First-principles data

We ran HSE06 on Zn$_2$SnGeW$_2$O$_{12}$ (P$\bar{3}$) (remark: doubtful: it includes the strain energy of another functional's geometry) and found that its mixing enthalpy with respect to P$\bar{3}$1c ZnSnWO$_6$ and P$\bar{3}$1c ZnGeWO$_6$ is -0.207 meV/atom. When a film with its surfaces parallel to the (110) planes of NbPt$_4$Pd$_2$ (around 11 Å in thickness, indices relative to the ordered structure's axes, outermost Pd exchanged for Au) is calculated with HSE06, the density of states within about 0.2 eV of the Fermi energy is 0.451 states/eV per atom.